Simulation summary

amorphous InGaZnO4, O atom (bonded to 2 In and 1 Ga; 3.31 Å from the defect) at an O vacancy (charge 0; the missing O was bonded to 1 In and 2 Ga; nearest metals Ga at 1.9 Å, In at 2.2 Å, Ga at 3.0 Å, In at 3.0 Å and Zn at 3.5 Å); LAK on r²SCAN geometries (remark: such values missed their lab check; a learned potential made the glass; includes a lasting rearrangement of the glass); C_Q(¹⁷O) 4.69 MHz
amorphous oxide with a metal composition of In:Ga:Zn = 4:2:3, O atom (bonded to 2 In, 1 Ga and 1 Zn; 3.51 Å from the defect) at an O vacancy holding one H (charge +1; as H on metal; the missing O was bonded to 1 In, 1 Ga and 2 Zn; nearest metals Zn at 1.9 Å, Zn at 2.0 Å, Ga at 2.9 Å, Ga at 3.0 Å and In at 3.7 Å); LAK on r²SCAN geometries (remark: such values missed their lab check; a learned potential made the glass; includes a lasting rearrangement of the glass); C_Q(¹⁷O) 2.57 MHz